r2SCAN gives a (100)-oriented surface of sulvanite-type Cu3NbS4 (half a plane of Cu termination above 2 S) a depth of empty surface states below the conduction band minimum of 0.24 eV and a directionally averaged tensile surface stress of -0.1 N/m.